Simulation summary

## amorphous Si44Te38Se18
r2SCAN meta-GGA results
remark: a learned potential made the glass
static k value: 9.20

## a-Zr₃₉Ti₂₁Ni₁₃Si₂₇ (at.%)
r2SCAN meta-GGA results
remark: a learned potential made the glass
volumetric mass density: 5.760 g/cm3
average coordination number: 11.9
average distance between bonded atoms: 2.919 Å
per-atom formation energy: -0.503 eV/atom

## amorphous Sn48Ga35In17 oxide
r²SCAN with HSE06's shift results
remark: a learned potential made the glass
refractive index at a wavelength of 633 nm: 2.019

## amorphous Hf66Zr24Al10 oxynitride with 16% N
r²SCAN with HSE06's shift results
remark: a learned potential made the glass
calculated E_Tauc: 4.19 eV
refractive index at a wavelength of 633 nm: 2.218

## non-crystalline (B₂O₃)₀.₂₈₃(MgO)₀.₃₃₁(SiO₂)₀.₂₉(P₂O₅)₀.₀₉₇
r2SCAN meta-GGA results
remark: a learned potential made the glass
static k value: 5.10

## non-crystalline (Al₂O₃)₀.₄₂₉(HfO₂)₀.₄(SrO)₀.₁₇₁
r2SCAN meta-GGA results
remark: a learned potential made the glass
static k value: 12.3

## non-crystalline Ge₃₉Se₄₂.₁S₁₈.₉ (at.%)
HSE06 hybrid DFT results
remark: a learned potential made the glass
calculated bandgap without tail states: 2.23 eV

## non-crystalline Ge₄₇Te₂₀S₃₃ (at.%)
r²SCAN with HSE06's shift results
remark: a learned potential made the glass; this method failed a lab check: Tauc gap, between like materials
calculated E_Tauc: 0.815 eV

## non-crystalline Nb₂O₅–TiO₂ (66.7 mol% Nb₂O₅, 33.3 mol% TiO₂)
r²SCAN with HSE06's shift results
remark: a learned potential made the glass
calculated E_Tauc: 4.11 eV

## non-crystalline (In₂O₃)₀.₄₆(GeO₂)₀.₂₆₃(ZnO)₀.₂₀₄(SnO₂)₀.₀₇₃
r²SCAN with HSE06's shift results
remark: a learned potential made the glass
refractive index at a wavelength of 633 nm: 2.057

## non-crystalline Si₀.₈₃La₀.₁Al₀.₀₇O₀.₅₆N₀.₉₁
r2SCAN meta-GGA results
remark: a learned potential made the glass
static k value: 9.75

## amorphous As27Ge18Sb13Te34.4Se7.6
r²SCAN+D3 results
remark: a learned potential made the glass
ΔE_form: 0.0376 eV/atom

## amorphous Zr33Si31La25Ti11 oxide
r²SCAN with HSE06's shift results
remark: a learned potential made the glass
calculated E_Tauc: 4.71 eV
refractive index at a wavelength of 633 nm: 1.955

## non-crystalline Ge₁₉Te₄₂S₃₉ (at.%)
r²SCAN with HSE06's shift results
remark: a learned potential made the glass; this method failed a lab check: Tauc gap, between like materials
calculated E_Tauc: 0.844 eV

## amorphous Ge19S81
r²SCAN+rVV10 results
remark: a learned potential made the glass
volumetric mass density: 2.343 g/cm3
Young's modulus E: 10.6 GPa
average coordination number: 2.38
average distance between bonded atoms: 2.175 Å
per-atom formation energy: -0.124 eV/atom

## amorphous Sn50Hf28Ga22 oxide
r²SCAN with HSE06's shift results
remark: a learned potential made the glass
calculated E_Tauc: 3.27 eV
refractive index at a wavelength of 633 nm: 2.048

## non-crystalline SiO₂–B₂O₃ (93 mol% SiO₂, 7 mol% B₂O₃)
r²SCAN with HSE06's shift results
remark: a learned potential made the glass
calculated E_Tauc: 8.22 eV
refractive index at a wavelength of 633 nm: 1.461

## non-crystalline (In₂O₃)₀.₄₁₈(ZnO)₀.₃₁₂(SiO₂)₀.₂₇
r²SCAN with HSE06's shift results
remark: a learned potential made the glass
refractive index at a wavelength of 633 nm: 1.980

## non-crystalline Si₇₁C₂₉ (ρ = 2.184 g/cm³)
r²SCAN+rVV10 results
remark: a learned potential made the glass
Young's modulus E: 115 GPa
average distance between bonded atoms: 2.115 Å
per-atom formation energy: 0.331 eV/atom
pressure: -5.0 GPa

## amorphous Al67B20Si13 oxide
r²SCAN with HSE06's shift results
remark: a learned potential made the glass
calculated E_Tauc: 6.11 eV
refractive index at a wavelength of 633 nm: 1.613

## non-crystalline Si₀.₈₆B₀.₁₄O₀.₂N₁.₁₅
r²SCAN with HSE06's shift results
remark: a learned potential made the glass
calculated E_Tauc: 4.37 eV
refractive index at a wavelength of 633 nm: 1.965

## non-crystalline (Ta₂O₅)₀.₃₇(BaO)₀.₃₄₂(ZrO₂)₀.₂₈₈
r2SCAN meta-GGA results
remark: a learned potential made the glass
static k value: 15.7

## non-crystalline Al₂O₃–SiO₂ (65.3 mol% Al₂O₃, 34.7 mol% SiO₂)
r2SCAN meta-GGA results
remark: a learned potential made the glass
static k value: 7.71

## non-crystalline Al₀.₇Hf₀.₁₃Si₀.₀₉La₀.₀₈O₁.₄₅N₀.₁₁
r²SCAN+rVV10 results
remark: a learned potential made the glass
volumetric mass density: 4.410 g/cm3
Young's modulus E: 139 GPa
mean coordination of the cations: 4.88
average distance between bonded atoms: 1.929 Å
per-atom formation energy: -3.16 eV/atom